DFT results

bare GaN(10-10), C atom (in C2H5S; bonded to 2 H, C and S) of reacted EtSH (split into C2H5S (on Ga) and H (on N)), coverage 1.01 per nm² / r2SCAN+rVV10 (remark: other products may be lower) / d(C–H) 1.09 angstrom / r(C-C) 1.52 angstrom / d(C–S) 1.83 angstrom / height h above the top non-H atom of the adsorbate-free slab 2.8 angstrom
low quartz (SiO2), pair made of substitutional fluorine on the oxygen site and substitutional arsenic on the silicon site, -1 charge state, S = 1/2, symmetry close to C1 / r2SCAN on HSE06 geometries (remark: this charge is never the stable one) / spin population summed over all As atoms 0.67 electrons / spin population summed over all F atoms 0.03 electrons / spin population summed over all O atoms 0.28 electrons / spin population summed over all Si atoms 0.01 electrons
a-InGaZnO4 (low density, 5.24 g/cc), Ga atom (bonded to 5 O at 1.84 to 2.13 Å), non-defective cell, melt-quench realization 5 / LAK on r2SCAN geometries (remark: such values missed their lab check; a learned potential made the glass) / ⁷¹Ga quadrupolar coupling constant C_Q 11.9 MHz
amorphous Si3N4 with 4.3 NH2 and 4.3 NH per nm², Ga atom (bonded to 3 C, and to N of the surface) of intact adsorbed GaMe3, coverage 0.86 per nm² / HSE06 ΔSCF on r2SCAN+rVV10 geometries (remark: its lab check passed, but had no case like this; one small patch, and a learned potential made the glass; the surface is metastable, as it has a lower form; its calibration, in a metal, may not carry over) / Ga 2p3/2 core ionization energy (relative to the vacuum level of the surface with no adsorbate, calibrated using one experimental peak) 1120.23 eV
the aqueous oxidation of the Ge-H bond of GeF3-H by HO2⁻, 3 further explicit waters, etchant at 1 mol/L, multistep oxidation / r2SCAN-D4/SMD//B3LYP-D4 (remark: this method missed its lab check; ωB97M-V's barriers for Ge and SiGe are far above those from measured etch rates) / effective activation Gibbs energy at 25 °C (maximum rise above the lowest preceding minimum, reactants and off-path minima included) 69.3 kJ mol⁻¹ / log10 of the pseudo-first-order Eyring rate constant per bond in s⁻¹ at 25 °C and 1 mol/L etchant 0.6
otherwise H-covered Si(001) with a (2×1) reconstruction, reaction SbH3(g) → SbH2* + H* (dissociative adsorption; SbH2 goes to the Ge atom and H to the Si atom) at the two atoms of one dimer (bare Si and bare Ge), slab model with a 2.36 nm² lateral cell / RPBE//r2SCAN+rVV10 (remark: r2SCAN+rVV10 missed its lab check on barriers) / Ea (relative to the adsorbed state) 0.27 eV / apparent barrier referenced to separated reactants -0.03 eV / reverse barrier 1.79 eV
neutral hydrolysis of the Si–N bond in SiH2(NH2)-NHSiH3 (a cluster model of H-rich nitride or polysilazane) in aqueous solution, microsolvated by 3 additional waters, in pure water, associative channel / LC-ωPBE-D3(BJ)/SMD//B3LYP-D4 (remark: this method missed its lab check) / ΔG(separated reactants → product complex) at 25 °C -34.9 kJ mol⁻¹
gas-phase EI fragmentation pathway MnOBr2 + e⁻ → MnOBr + Br⁺ + 2e⁻ / PBE0-D3(BJ)//ωB97X-D3(BJ) (remark: not checked against measurements) / thermodynamic threshold energy at 0 K 14.02 eV